Calculated properties

## Ca2PbSnTe4 (space group R-3m), temperature: 900, bands: hse06, carriers: holes, doping: 19
r2SCAN's bands fitted to HSE06's (with spin-orbit coupling) results
band gap of the bands used, in HSE06 with spin-orbit coupling: 1.11 eV

## Zn4(P2S6)3 (space group C2/m)
r2SCAN's bands fitted to HSE06's (with spin-orbit coupling) results
band gap of the bands used, in HSE06 with spin-orbit coupling: 2.77 eV

## MgBe2Te3 (space group Cc)
r2SCAN's bands fitted to HSE06's (with spin-orbit coupling) results
band gap of the bands used, in HSE06 with spin-orbit coupling: 2.47 eV

## Bi2S3 (space group Pnma)
r2SCAN's bands fitted to HSE06's (with spin-orbit coupling) results
band gap of the bands used, in HSE06 with spin-orbit coupling: 1.38 eV

## scheelite CaWO4
r2SCAN's bands fitted to HSE06's (with spin-orbit coupling) results
band gap of the bands used, in HSE06 with spin-orbit coupling: 5.65 eV

## ordered AlSb0.5P0.5 (space group I-42d)
r2SCAN's bands fitted to HSE06's (with spin-orbit coupling) results
band gap of the bands used, in HSE06 with spin-orbit coupling: 1.71 eV

## Cd4Te3Se (space group Pmm2)
r2SCAN's bands fitted to HSE06's (with spin-orbit coupling) results
band gap of the bands used, in HSE06 with spin-orbit coupling: 1.16 eV

## CuZn2GaTe4 (space group I-42m)
r2SCAN's bands fitted to HSE06's (with spin-orbit coupling) results
band gap of the bands used, in HSE06 with spin-orbit coupling: 1.54 eV

## LaRhTeO6 (space group P-31c)
r2SCAN's bands fitted to HSE06's (with spin-orbit coupling) results
band gap of the bands used, in HSE06 with spin-orbit coupling: 4.09 eV

## CsGaS2-mC16
r2SCAN's bands fitted to HSE06's (with spin-orbit coupling) results
band gap of the bands used, in HSE06 with spin-orbit coupling: 4.23 eV

## Ag7Te2Br3 (space group Cmc21)
r2SCAN's bands fitted to HSE06's (with spin-orbit coupling) results
band gap of the bands used, in HSE06 with spin-orbit coupling: 1.42 eV

## rock-salt ScN (space group Fm-3m)
r2SCAN's bands fitted to HSE06's (with spin-orbit coupling) results
band gap of the bands used, in HSE06 with spin-orbit coupling: 0.89 eV